{"compound": "AsTeBr", "space_group": "F-43m", "system": "(111) surface", "method": "r2SCAN+rVV10", "surface energy γ [J/m^2]": 0.27}
{"compound": "tetragonal AlGaZnSe4(102) surface", "space_group": "I-4", "method": "r2SCAN+rVV10", "surface energy γ [J/m^2]": 0.71}
{"compound": "Sr3V2O8", "space_group": "R-3m", "system": "(11-20) surface", "method": "r2SCAN", "surface energy γ [J/m^2]": 0.79}
{"compound": "trigonal MnW6Nb2(01-16) surface", "space_group": "P-3m1", "method": "r2SCAN", "surface energy γ [J/m^2]": 3.21}
{"compound": "orthorhombic Ga3PtZr4(001) surface", "space_group": "Amm2", "method": "r2SCAN", "surface energy γ [J/m^2]": 1.53}
{"compound": "rhombohedral Fe5Nb2Zr(0001) surface", "space_group": "R3m", "method": "r2SCAN", "surface energy γ [J/m^2]": 2.49}
{"compound": "monoclinic As2TeSeS(10-2) surface", "space_group": "P21/m", "method": "r2SCAN+rVV10", "remark": "perhaps lowered by a distortion", "surface energy γ [J/m^2]": 0.18}
{"compound": "tetragonal Fe2LaSi2(103) surface", "space_group": "I4/mmm", "system": "ISPIN = 1", "method": "PBEsol", "surface energy γ [J/m^2]": 1.84}
{"compound": "monoclinic Ga2Be4Ge3SiN10(20-3) surface", "space_group": "P21", "method": "r2SCAN", "surface energy γ [J/m^2]": 1.60}
{"compound": "orthorhombic WFeBr3Cl3(010) surface", "space_group": "Pmma", "method": "r2SCAN+U+rVV10", "remark": "perhaps lowered by a distortion", "surface energy γ [J/m^2]": 0.11}
{"compound": "monoclinic Ge3MoO8(31-1) surface", "space_group": "C2/m", "method": "r2SCAN", "surface energy γ [J/m^2]": 0.90}
{"compound": "orthorhombic cobalt(II) bromide(100) surface", "space_group": "Pnma", "method": "r2SCAN+rVV10", "surface energy γ [J/m^2]": 0.32}